DFT results

r²SCAN predicts that oxygen on a lattice site (OGe) in α-Ge (at the experimental lattice parameters, charge state 0) (remark: such values missed their lab check; one k-point can split like atoms by about 0.3 eV) has a mean initial-state Ge 2p binding energy shift of 2 atoms at 4.7 Å from the defect centre, relative to the pristine crystal of -0.15 eV.
r²SCAN gives N on O's site next to interstitial H in rutile GeO2 in P42/mnm (charge 0) (remark: such values missed their lab check) a Ge 2p binding energy shift relative to defect-free bulk in the initial-state approximation (single atom 2.8 Å from the defect centre) of 0.06 eV, a mean initial-state O 1s binding energy shift of 2 atoms at 3.0 Å from the defect centre, relative to the pristine crystal of -0.02 eV and a mean initial-state O 1s binding energy shift of 2 atoms at 3.2 Å from the defect centre, relative to the pristine crystal of 0.05 eV.